Calculated properties

When the second transition state in the aqueous cleavage of the Si-O bond of Si(CH2NH2)(OH)2-OSiH3 (a cluster model of a low-k film or a silane's monolayer) by H3PO4 (3 further explicit waters, etchant at 1 mol/L, associative path; at this point: Si-O breaks and H transfer) is calculated with B3LYP-D4/C-PCM, the Si–O(leaving group) distance is 1.943 angstrom and the magnitude of the unstable-mode frequency is 380 cm⁻¹.